## Mg2CdZnS4 (magnesium cadmium zinc sulfide) (space group P3m1)
GGA-PBEsol results
harmonic mean of the directional hole effective masses: 0.571 m0
Voigt–Reuss–Hill shear modulus: 19.45 GPa
E_VRH: 52.85 GPa
C11: 89.15 GPa
C12: 50.35 GPa